DFT results

## Al(Me-amd)I2 on the Al/Sc-terminated Al3Sc(111) surface, Me-amd: N,N'-dimethylacetamidinate
optB88-vdW//rev-vdW-DF2 results
remark: the same calculation in rev-vdW-DF2 missed its lab check; an adsorbate has partly split; some starts fell apart, so it may be short-lived
E_ads (negative if bound): -2.13 eV
formation energy (reference states: Al(s), CH4(g), NH3(g), HI(g), H2(g)): -1.26 eV

## Al single atom on freestanding 1H-MoS2 (monolayer) with a 21.8° tilt grain boundary of 5-7 dislocation cores and S-S bonds, adsorption site, 120-atom periodic sheet
r²SCAN+rVV10 results
remark: the cell has a second, opposite boundary; the spin state depends on the k-mesh
HOMO energy relative to the vacuum level on the atom's side: -5.40 eV
E_LUMO − E_vac (atom side): -5.34 eV